compound, space group, theory, remark, energy of mixing from Sr4ZnAu and Ba4ZnAu in the P4/mmm structure [meV/atom]
AuZnSr₃Ba, Pmm2, DFT (PBEsol), doubtful: the cell and its end members may not have kept one structure, -0.571